With PET-OMat-S (machine-learned potential), we obtain for B3As2N in No. 156 a volume of 11.4 Å³/atom.
Calculations on MnInP in No. 129 with DFT (LDA) yield a volume of 15.0 Å³/atom.